Task: estimate the HSE06 result for Cs3F2I in P-3m1.
Answer: density 4.338 g/cm³, mean distance to the nearest neighbour 3.218 Å, lattice constant a 4.604 Å, lattice constant c 11.75 Å and mean distance from the F site to its 6 nearest neighbours 3.113 Å

Q: What does r2SCAN give for AlZr2SiGe in Imm2?
A: The density is 5.833 g/cm³, the mean distance to the nearest neighbour is 2.606 Å, the lattice constant a is 3.869 Å, the lattice constant b is 7.939 Å, the lattice constant c is 5.748 Å and the mean distance from the Zr site to its 8 nearest neighbours is 2.875 Å.

Task: estimate the r2SCAN result for TaInSe4 in P2/c.
Answer: density 6.782 g/cm³, mean distance to the nearest neighbour 2.559 Å, lattice constant a 5.970 Å, lattice constant b 7.684 Å, lattice constant c 6.538 Å and β of the conventional cell 92.95 °

Task: estimate the PBEsol result for Al4AsSb3 in I-42m.
Answer: density 4.122 g/cm³, mean distance to the nearest neighbour 2.554 Å, lattice constant a 6.048 Å and mean distance from the Al site to its 4 nearest neighbours 2.619 Å